## wurtzite ZnSe (P63mc), +2% biaxial strain in the (0001) plane, other dimensions held
Stillinger-Weber (force field) results
energy difference ΔE with respect to the unstrained lattice: 8.415 meV atom⁻¹
⟨σ∥⟩ (tension positive): 2.972 GPa

## Ag₁₁CuSn₄ (Amm2), +2.4% isotropic strain within the (001) plane
PET-OMat-S (machine-learned potential) results
energy difference ΔE with respect to the unstrained lattice: 4.748 meV atom⁻¹
⟨σ∥⟩ (tension positive): 1.615 GPa

## TaMo₃CN (Cm), +0.75% isotropic strain within the (001) plane
PET-OMat-S (machine-learned potential) results
energy difference ΔE with respect to the unstrained lattice: 1.654 meV atom⁻¹
⟨σ∥⟩ (tension positive): 2.651 GPa

## B1 NbC, +2.4% biaxial (001) strain at constant perpendicular cell length
PET-MAD-S 1.6 (machine-learned potential) results
energy difference ΔE with respect to the unstrained lattice: 23.50 meV atom⁻¹
⟨σ∥⟩ (tension positive): 14.34 GPa

## ordered In₁.₅Al₀.₅O₃ (R3), -3.6% isotropic strain within the (0001) plane
MACE-MPA-0 (machine-learned potential) results
energy difference ΔE with respect to the unstrained lattice: 35.71 meV atom⁻¹
⟨σ∥⟩ (tension positive): -13.84 GPa

## C14 Laves phase NbFe2 (P63/mmc), -3% biaxial strain in the (0001) plane
SevenNet-0 (machine-learned potential) results
energy difference ΔE with respect to the unstrained lattice: 16.75 meV atom⁻¹
⟨σ∥⟩ (tension positive): -7.427 GPa

## rutile (TiO₂), +1% isotropic strain within the (001) plane
DFT (LDA) results
energy difference ΔE with respect to the unstrained lattice: 2.484 meV atom⁻¹
⟨σ∥⟩ (tension positive): 3.900 GPa

## C (Ia3̄), +2.4% isotropic strain within the (110) plane
Tersoff (force field) results
energy difference ΔE with respect to the unstrained lattice: 18.70 meV atom⁻¹
⟨σ∥⟩ (tension positive): 21.99 GPa

## ordered Ba₀.₅Sr₀.₅HfO₃ (P4/mmm), ε = +1% along [001], all other strain components zero
SCAN results
energy difference ΔE with respect to the unstrained lattice: 1.381 meV atom⁻¹
uniaxial stress (tension positive): 3.475 GPa

## CuSbPCl (P3m1), -2.25% isotropic strain within the (0001) plane
PET-MAD-S 1.6+D3(BJ) (machine-learned potential) results
energy difference ΔE with respect to the unstrained lattice: 6.143 meV atom⁻¹
⟨σ∥⟩ (tension positive): -2.172 GPa

## Ti2W3 (Fmmm), -1.5% biaxial strain in the (010) plane
EAM (force field) results
energy difference ΔE with respect to the unstrained lattice: 9.802 meV atom⁻¹
⟨σ∥⟩ (tension positive): -6.501 GPa

## ordered Mo₀.₂₅W₀.₇₅S₁.₅Se₀.₅ (Cm), -1.6% axial strain in the [001] direction
PET-OMAD-S+D3(BJ) (machine-learned potential) results
energy difference ΔE with respect to the unstrained lattice: 3.184 meV atom⁻¹
uniaxial stress (tension positive): -3.739 GPa

## ordered Si₀.₅Ge₀.₅ (R3̄m), +1.5% isotropic strain within the (0001) plane
MACE-MPA-0 (machine-learned potential) results
energy difference ΔE with respect to the unstrained lattice: 5.312 meV atom⁻¹
⟨σ∥⟩ (tension positive): 2.545 GPa

## KF (Fm3̄m), +3.6% isotropic strain within the (111) plane
PBEsol+D3(BJ) results
energy difference ΔE with respect to the unstrained lattice: 7.665 meV atom⁻¹
⟨σ∥⟩ (tension positive): 1.817 GPa

## MoFeB (Fmmm), +3% biaxial (001) strain at constant perpendicular cell length
SevenNet-0 (machine-learned potential) results
energy difference ΔE with respect to the unstrained lattice: 22.58 meV atom⁻¹
⟨σ∥⟩ (tension positive): 10.31 GPa

## AgInSTe (I2₁2₁2₁), -0.75% axial strain in the [010] direction
PET-MAD-S 1.6 (machine-learned potential) results
energy difference ΔE with respect to the unstrained lattice: 0.124 meV atom⁻¹
uniaxial stress (tension positive): -0.185 GPa

## cubic K2SiF6 (Fm-3m), -1.5% uniaxial strain along [111]
DFT (LDA) results
energy difference ΔE with respect to the unstrained lattice: 0.594 meV atom⁻¹
uniaxial stress (tension positive): -0.577 GPa

## Pb3SSe2 (C2/m), +3.6% biaxial strain in the (001) plane, other dimensions held
SevenNet-0 (machine-learned potential) results
energy difference ΔE with respect to the unstrained lattice: 21.10 meV atom⁻¹
⟨σ∥⟩ (tension positive): 3.058 GPa

## Pb₄SnSe₅ (I4/mmm), sheared by +0.75% between the [100] and [001] axes
GFN1-xTB (tight binding) results
energy difference ΔE with respect to the unstrained lattice: 0.074 meV atom⁻¹
shear stress τ: 0.116 GPa

## YbC₆ (P6₃/mmc), -0.75% isotropic strain within the (0001) plane
PET-OMat-S (machine-learned potential) results
energy difference ΔE with respect to the unstrained lattice: 2.829 meV atom⁻¹
⟨σ∥⟩ (tension positive): -6.177 GPa

## Sc3TiN4 (Pm-3m), +1% uniaxial strain along [111]
DFT (PBEsol) results
energy difference ΔE with respect to the unstrained lattice: 1.411 meV atom⁻¹
uniaxial stress (tension positive): 4.264 GPa

## LiAlO2 (P41212), +1.6% biaxial strain in the (001) plane, other dimensions held
PET-MAD-S 1.6+D3(BJ) (machine-learned potential) results
energy difference ΔE with respect to the unstrained lattice: 3.511 meV atom⁻¹
⟨σ∥⟩ (tension positive): 3.347 GPa

## Pb₃ZrTi₂O₉ (P4mm), -3% isotropic strain within the (001) plane
SevenNet-l3i5 (machine-learned potential) results
remark: doubtful: it relaxed to a cell whose proportions differ from the given one's by over 8%
energy difference ΔE with respect to the unstrained lattice: 10.69 meV atom⁻¹
⟨σ∥⟩ (tension positive): -4.163 GPa

## ordered Hf₀.₅Ti₀.₅N (Pmmn), -1.5% isotropic strain within the (001) plane
PET-OMat-S (machine-learned potential) results
energy difference ΔE with respect to the unstrained lattice: 7.861 meV atom⁻¹
⟨σ∥⟩ (tension positive): -7.973 GPa

## NaFeMnO₄ (Imma), -1.5% axial strain in the [001] direction
PET-OMat-S (machine-learned potential) results
energy difference ΔE with respect to the unstrained lattice: 0.683 meV atom⁻¹
uniaxial stress (tension positive): -1.146 GPa

## Li4TaCo3O8 (R-3m), -4.5% uniaxial strain along [0001], other dimensions held
DFT (PBEsol) results
remark: doubtful
energy difference ΔE with respect to the unstrained lattice: 13.99 meV atom⁻¹

## ordered Zr₀.₅Ti₀.₅O₂ (Cmmm), -1.6% isotropic strain within the (100) plane
rigid-ion Morse (force field) results
energy difference ΔE with respect to the unstrained lattice: 9.327 meV atom⁻¹
⟨σ∥⟩ (tension positive): -8.262 GPa

## Cu₁₂Sn₃Sb (Pmm2), +1.5% isotropic strain within the (001) plane
PET-OMat-S (machine-learned potential) results
energy difference ΔE with respect to the unstrained lattice: 2.163 meV atom⁻¹
⟨σ∥⟩ (tension positive): 1.628 GPa

## RhPt₂Pd₂Au₃ (P2/m), -2% isotropic strain within the (001) plane
DFT (PBE) results
energy difference ΔE with respect to the unstrained lattice: 11.62 meV atom⁻¹
⟨σ∥⟩ (tension positive): -5.853 GPa
spin polarisation in the vicinity of the Fermi level: -1.43 %

## Na₂CaOF₂ (P4/mmm), -0.5% isotropic strain within the (001) plane
DFT (PBEsol) results
energy difference ΔE with respect to the unstrained lattice: 0.454 meV atom⁻¹
⟨σ∥⟩ (tension positive): -0.545 GPa

## CdTiH3F3 (Pmmm), +2.4% uniaxial strain along [010], other dimensions held
SevenNet-0 (machine-learned potential) results
energy difference ΔE with respect to the unstrained lattice: 4.795 meV atom⁻¹
uniaxial stress (tension positive): 3.450 GPa

## Mn₃CoNi₄ (Cmmm), +1.6% biaxial (001) strain at constant perpendicular cell length
PET-OMat-S (machine-learned potential) results
energy difference ΔE with respect to the unstrained lattice: 6.495 meV atom⁻¹
⟨σ∥⟩ (tension positive): 5.404 GPa